Simulation summary

transition-state theory on HSE06-D3(BJ)//r2SCAN+rVV10 gives the reaction O-Si(OEt)3* + H2O → O-Si(OH)(OEt)2* + EtOH (co-reactant's ligand exchange; following O-H* + Si(OEt)4 → O-Si(OEt)3* + EtOH; the grafted Si is bonded to one O of the surface) on α-cristobalite SiO2(101) with single silanols (one OH per surface Si) at 4.9 per nm² (in-plane supercell area 1.63 nm²) (remark: r2SCAN+rVV10 missed its lab check on barriers; a higher saddle may lie on the way) a log10 of the rate constant in s⁻¹ from the adsorbed state at 300 °C of -0.1 and a log10 of the rate constant in s⁻¹ from the adsorbed state at 400 °C of 1.6.

transition-state theory on RPBE//r2SCAN+rVV10 predicts that the reaction AlCl3(g) → AlCl2* + Cl* (dissociative adsorption; the two halves go to the two atoms of one dimer) at whichever two nearby dimer atoms give the lowest path (bare Ge and bare Ge) on bare germanium (001) wafer surface, 2×1 reconstructed (in-plane supercell area 2.56 nm²) (remark: r2SCAN+rVV10 missed its lab check on barriers; the saddle may be that of another motion) has a log10 of the rate constant in s⁻¹ from the adsorbed state at 300 °C of 8.9, a log10 of the rate constant in s⁻¹ from the adsorbed state at 400 °C of 9.5 and a log10 of the rate constant in s⁻¹ from the adsorbed state at 500 °C of 9.9.